First-principles data

Gd₄Si₃ in I-43d was studied in r2SCAN+rVV10 (remark: the magnetic order is undecided), where its net magnetic moment μ equals 0.00 μ_B/atom. Within DFT-r2SCAN, the (312) ZnBe₄Te₅ surface in I-4 is found to have a surface energy of 0.41 J/m2. Fe3CoAs8 in P2/m was studied in DFT-r2SCAN, where its bulk modulus B0 equals 130 GPa. the (130) RhIrO₄ surface in Cmmm was studied in DFT-r2SCAN, where its surface energy equals 1.88 J/m2. Re7CN2 in P-6m2 was studied in DFT-r2SCAN, where its surface energy γ of the lowest-energy face in its most stable termination at the carbon-rich limit equals 1.48 J/m2 and its WF of the most easily formed facet in its most stable termination at the carbon-rich chemical potential limit equals 5.84 eV. Within DFT-r2SCAN, the (100) surface of Zr2Ni6Rh in C2/m is found to have a surface energy of 2.24 J/m2. Within DFT-r2SCAN, Ag₄AuRu₃(SO₄)₈ in P-1 (remark: the magnetic order is undecided) is found to have a maximum local magnetic moment of 0.88 μB, a magnetisation μ0M of 0.09 T, an abs((N_↑ − N_↓)/(N_↑ + N_↓)) at EF of 100 % and a ferromagnetic stabilization energy relative to the lowest competing magnetic order of 0.1 meV per magnetic atom. LaTe3 in Cmcm was studied in r2SCAN+rVV10, where its energy cost of exfoliation per unit area (ΔE_exf) equals 22.4 meV/Å^2 and its exfoliation energy E_exf (dispersion term omitted) equals 5.7 meV/Å^2. Within DFT (LDA), CuAu₃Al₂ in Pmn2₁ is found to have a shear modulus of 39 GPa and a Young modulus of 110 GPa. Within DFT-r2SCAN, Ba₂Zn₇(AsO₄)₆ in P-3 is found to have a ΔEf of -1.70 eV per atom. the (33-1) high-temperature yttrium borate surface in C2/c was studied in DFT-r2SCAN, where its surface energy equals 0.76 J/m2. cupromolybdite (Cu₃Mo₂O₉) was studied in DFT-r2SCAN, where its shear modulus equals 29 GPa and its Young modulus equals 75 GPa. Within PBEsol+U+V (U and V by linear response), BiRuO₅ in P1 (element: Ru) is found to have a PBEsol+U+V band gap of 0.71 eV. CaYScO₄ in Pnma was studied in DFT-r2SCAN, where its density equals 4.50 g/cm3, its energy above the lowest-energy combination of other phases equals 28 meV atom⁻¹ and its E_coh equals 6.74 eV per atom. Within DFT-HSE06, Ag3SbS4 in Pmn21 is found to have a theoretical direct band gap of 1.33 eV, a theoretical band gap in the presence of spin-orbit coupling of 1.32 eV, a density of 4.83 g/cm3 and an energy above the lowest-energy combination of other phases of -9 meV atom⁻¹. Within DFT-r2SCAN, Mg₄HfRu₆As₆ in Im-3m is found to have a net magnetic moment μ of 0.00 μ_B/atom. Within r2SCAN+rVV10, the (130) BaCuInS₃ surface in Cmcm is found to have a surface energy of 0.53 J/m2. Ba3AgSbO6 in R-3c was studied in DFT-r2SCAN, where its ΔEf equals -2.28 eV per atom. NaAcN₂H₂ in C2/m was studied in DFT-r2SCAN, where its average volume per atom equals 13.5 Å³ per atom. The (130) surface of Mg4CdS5 in I-4 was studied in r2SCAN+rVV10, where its surface energy equals 0.87 J/m2. YInAs₂ in P3m1 was studied in DFT-r2SCAN, where its shear modulus equals 26 GPa and its Young modulus equals 68 GPa. ZnBeO₂ in I-42d was studied in DFT-r2SCAN, where its ΔEf equals -2.26 eV per atom. Within r2SCAN+D4, rhombohedral boron nitride is found to have a net magnetic moment μ of 0.00 μ_B/atom. Within DFT-r2SCAN, the (111) surface of Cu2NiSi in I-4m2 (no spin) is found to have a surface energy of 1.70 J/m2.